DFT results

crystal, symmetry, case, method, result, observed
scheelite-type YAsO4, -, -, HSE06, calculated electronic band gap 6.11 eV, -
CsZr3CoP2Se2, P3m1, "(0001) surface, no spin", r²SCAN, surface energy σ 0.35 J m-2, -
Zr5CTe3, Pmm2, -, r²SCAN, formation energy from the elements -0.83 eV/atom, -
CaWN2, P6_3/mmc, -, r²SCAN+rVV10, magnetic moment 0.00 μB per atom, -
LiGeBO4, I-4, -, HSE06, calculated electronic band gap 6.79 eV, -
CsRbHf4Zr4N10, P-3m1, -, r²SCAN, formation energy from the elements -1.68 eV/atom, -
defect chalcopyrite ZnGa2Te4, I-4, -, r²SCAN+rVV10, calculated electronic band gap 1.38 eV, "band gap 1.35 eV (defect chalcopyrite, 298 K, structure uncertain)"
Ta2FeAl3, P6_3/mmc, -, r²SCAN, formation energy from the elements -0.37 eV/atom, -